Calculated properties

ScYPt2 (space group P4/mmm)
functional: r2SCAN meta-GGA
volume: 19 Å³ per atom

Ga3Al2N3P2 (space group R3m), in the Ga3Al2N3As2 lattice
functional: HSE06 hybrid DFT
density of states within about 0.2 eV of the Fermi level: 0.041 states/eV per atom

LaCd2SnGe (space group I4mm)
functional: r2SCAN+SOC
energy of formation: -0.4 eV per atom

MgZnO2 (space group P6_3mc), at a pressure of 1.5 GPa
functional: PBEsol on HSE06 bands+SOC
electron mobility at 300 K (mean over directions): 237.3 cm²/(V s)
electron mobility at 300 K (in the basal plane): 256.0 cm²/(V s)
electron mobility at 300 K (along c): 199.9 cm²/(V s)